Al5 Nb1 (C2/c, monoclinic) | PBEsol | lattice constant a 8.685 Å | unit-cell edge length b 5.014 Å | lattice constant c 9.307 Å
ordered Ge0.5SiSn0.5C (P3m1, trigonal), neutral Si on the Sn site (SiSn) (site 2 of 2), 36 atoms per supercell | r2SCAN+SOC | density of states N(E) averaged over approximately E_F ± 0.4 eV 0.101 states/eV per atom
ThB2C (R-3m), O substituting for B, 1 in 12 | PBEsol | substitution energy E_sub -0.06 eV
ordered In0.75Al0.25N (Pm, monoclinic) | PET-OMAD-S (machine-learned potential) | ΔE_f -0.34 eV atom⁻¹
La1 O1 Sb1 Zn1, slab cut parallel to the (100) plane, thickness: approx. 8 Å, indexing: ordered cell, substitution: P for outermost Sb | PBEsol | ionization potential (IP) 2.81 eV
Na2Li2AgCl3Br2 (Imm2) | PET-MAD-S 1.6 (machine-learned potential) | ΔE_f -1.70 eV atom⁻¹
Ge1 Li2 Pb1 S4 (I-42m, tetragonal) | HSE06 | theoretical width of the largest electronic gap close to E_F 3.033 eV | theoretical gap between the highest occupied and lowest unoccupied levels 3.033 eV [experiment: band gap = 2.41 eV (tetragonal)]
ordered Si0.5Ge2.5N4 (Pm, monoclinic), neutral vacancy on the N sublattice (VN) (site 3 of 8), 28-atom host supercell, chemical potentials taken from the elemental phases | r2SCAN | formation energy 2.96 eV
rhombohedral V2O3, (0001) face, t_film = 9.5 Å | r2SCAN+D3(BJ)-ATM (remark: doubtful: the result may owe much to the strain of another method's geometry) | net magnetization 0.63 μ_B/atom
rhombohedral BiI3 | PET-OMAD-S+D3(BJ) (machine-learned potential) | ΔE_f -0.83 eV atom⁻¹ [experiment: formation enthalpy = -151 kJ/mol (298 K)]
Cs1 Mn2 P2 (I4/mmm, tetragonal), (101) face, t_film = 11.1 Å | PBE | density of states N(E) averaged over approximately E_F ± 0.2 eV 0.564 states/eV per atom | spin polarisation in the vicinity of the Fermi level -47.97 % | highest spin moment of any atom 2.933 μ_B
Al2 Ni1 Ru1 (P4/mmm, tetragonal) | SevenNet-0 (machine-learned potential) | G_Hill 49.85 GPa | VRH-averaged elastic modulus E 139.0 GPa | elastic stiffness c11 271.4 GPa | elastic stiffness c12 215.0 GPa | elastic stiffness c13 185.6 GPa | elastic stiffness c33 266.5 GPa